[PBEsol+D3(BJ)] ordered InSe0.5S0.5 [No. 160], I_Se, 1 of 7 replaced (remark: doubtful: it includes the strain energy of another functional's geometry): substitutional energy = 0.5 eV
[PBE+D3] tetragonal rutile tin dioxide, P_O, 1 of 16 replaced (remark: doubtful: it includes the strain energy of another functional's geometry): substitutional energy = 5.5 eV
[LDA] LaNiSi [No. 109], Co_Ni, -1.5% biaxial strain in the (001) plane (indexed on the ordered cell), 1 in 10 (remark: doubtful: it includes the strain energy of another functional's geometry): substitutional energy = 0.4 eV
[BLYP] manganese selenide [No. 12], Cl_Se, +2% (11-20) epitaxial strain, dopant fraction 1/18 (remark: doubtful: it includes the strain energy of another functional's geometry): substitutional energy = 0.3 eV
[PBEsol] orthorhombic RbCdScN₂ [Pmm2], potassium replacing rubidium, 1 in 6 (remark: doubtful: it includes the strain energy of another functional's geometry): substitutional energy = 0.0 eV
[SevenNet-0 (machine-learned potential)] Ta2Si [I4/mcm], Sc substituting for Ta, 1 in 16: substitutional energy = -0.3 eV
[PET-OMat-S (machine-learned potential)] Au3Cu [P4/mmm], Fe substituting for Cu, 1 in 8: substitutional energy = 0.6 eV
[PBE] W2MoN3 [P-6m2], Ta substituting for W, 1 in 8 (remark: doubtful: it includes the strain energy of another functional's geometry): substitutional energy = -2.3 eV
[PBE] B2 ZrRu [No. 221], W_Zr, 1 of 16 replaced (remark: doubtful): substitutional energy = 2.1 eV
[r²SCAN+rVV10] nickel monoaluminide [No. 166], Pt_Ni, biaxially strained by +1.6% in the (0001) plane ({111} in cubic notation), substituted fraction 1/16: substitutional energy = -1.1 eV
[MACE-MPA-0 (machine-learned potential)] MnPTe3, Be_P in a sheet, 1 of 6 replaced: substitutional energy = -1.0 eV
[PBE] PbGe [No. 216], Sb_Ge, 1 of 16 replaced: substitutional energy = -0.2 eV